| compound | case | theory | remark | result |
|---|---|---|---|---|
| conversion of HF and SiF3(OSiH3) to SiF4 and SiH3(OH) in an aqueous medium | undissociated molecules at 1 mol/L in pure water, no explicit solvent | r2SCAN-D4/SMD//B3LYP-D4 | checked against only a few measurements; the continuum hydrates HF too weakly | ΔG_rxn at 25 °C -14.7 kJ mol⁻¹ |
| amorphous In-Ga-Zn-O (In:Ga:Zn = 1:3:6) | Zn atom (bonded to 4 O; 2.89 Å from the defect) at interstitial H (charge -1; as H on metal; nearest metals Ga at 1.6 Å, In at 2.4 Å, Zn at 2.9 Å, Ga at 2.9 Å and Ga at 3.0 Å) | HSE06 on r2SCAN geometries | such values missed their lab check; a learned potential made the glass; usually not the lowest form at this charge | C_Q(⁶⁷Zn) -14.6 MHz |
| gas-phase dissociative electron attachment e⁻ + In(iPr)2 → In(iPr) + iPr⁻ | - | r2SCAN-D4//ωB97X-D3(BJ) | not checked against measurements | thermodynamic threshold (T = 0 K) 1.15 eV |
| amorphous In-Ga-Zn oxide (In:Ga:Zn = 1:1:4) | O atom (bonded to 1 In, 1 Ga and 1 Zn; to 1 In, 1 Ga and 2 Zn without the defect; 3.06 Å from the defect) at an O vacancy (charge +2; the missing O was bonded to 1 In and 3 Zn; nearest metals Zn at 1.9 Å, Zn at 2.1 Å, In at 2.2 Å, Zn at 2.5 Å and Zn at 3.6 Å) | r2SCAN | not checked against measurements; a learned potential made the glass; without the cell's charged background, about 0.2 eV higher per unit of positive charge; with the core hole its sign may differ | initial-state contribution to the O 1s binding energy shift from the average over O atoms in the defect-free film 0.45 eV; ΔE_B(O 1s, initial state) with respect to the same site in the defect-free cell 0.51 eV |
| Ge–O bond cleavage in Ge(OH)3-OSiH3 (a cluster model of SiGe oxide) by NH3 in aqueous solution | 3 further explicit waters, etchant at 1 mol/L, an alternative to the lowest path found, associative path | r2SCAN-D4/SMD//B3LYP-D4 | this method missed its lab check | activation free energy at 25 °C (largest rise from the reactants or any earlier minimum) 67.2 kJ mol⁻¹ |
| ZnO | Au incorporated on the Zn sublattice, charge 0, spin 1/2, about Cs symmetry, nucleus: Au with 3 O at 2.04 to 2.25 Å, part of the defect and with the most spin | HSE06 | transition-metal guests' couplings missed their lab check; the orbital term is left out, and may be large | smallest-magnitude principal value of the ¹⁹⁷Au hyperfine tensor 124 MHz; ¹⁹⁷Au principal hyperfine coupling constant of intermediate magnitude 175 MHz; ¹⁹⁷Au principal hyperfine coupling constant of largest magnitude 186 MHz; core-polarization part of the isotropic ¹⁹⁷Au hyperfine coupling -68.1 MHz |
| one He atom on free-standing monolayer 1H-MoS2 with one Mo vacancy | in its physisorption well | r2SCAN+rVV10 | - | distance along the surface normal from the sheet mid-plane 4.71 Å; radial distance from the surface normal through the defect centre 0.01 Å; Bader effective charge of He 0.00 e; nearest-neighbour He(guest)–S(sheet) separation 3.67 Å; largest sheet-atom displacement 0.00 Å; net spin moment 0.00 μ_B |
| HF-induced Si–Si bond scission in the silicon model cluster Si(OH)3–SiH3 in the aqueous phase | 4 further explicit waters, etchant at 1 mol/L, associative path | ωB97M-V/SMD//B3LYP-D4 | this method missed its lab check | free energy of the product complex with respect to the isolated reactants at 25 °C -117.3 kJ mol⁻¹ |